First-principles data

Compound  Space group  Case  Theory  Result
FeCo2B  Pnma  +2.4% biaxial strain in the (010) plane  DFT-PBEsol  net magnetic moment 1.13 μB/atom
TiV2NbO8  P2/m  -  DFT-r2SCAN  shortest distance from O to its first shell of neighbours 1.902 Å; longest distance from O to its first shell of neighbours 2.077 Å
Sc3Ni2Ag  P4/mmm  +1.2% biaxial strain in the (100) plane  DFT-r2SCAN  lattice constant c 10.14 Å; density 5.775 g/cm³; mean distance to the nearest neighbour 2.778 Å; shortest distance from Ag to its first shell of neighbours 2.993 Å; longest distance from Ag to its first shell of neighbours 3.493 Å; strain normal to the (100) plane -1.268 %
W2S3Se  R3m  R3m order with 5% unlike pairs  rVV10  volume 19.2 Å³/atom